With r²SCAN, we obtain for TiNi9Al2 [P4/mmm] a net magnetic moment of 0.14 μB/atom.

With r²SCAN, we obtain for CsOsWO6 [Imma, No. 74] a calculated band gap of 0.70 eV.

With r²SCAN, we obtain for ZrPS [P4/nmm, No. 129] a unscreened plasma energy of free electrons of 5.03 eV, a least unscreened plasma energy over polarisations of 1.77 eV, a lowest plasmon of 20.29 eV, a sunlight absorbed by an opaque piece of 50 %, a daylight through a 10 nm film of 38 % and a width of hyperbolic range of 0.27 eV.

With r²SCAN, we obtain for Zr2WPd [P4/mmm] a calculated band gap of 0.00 eV.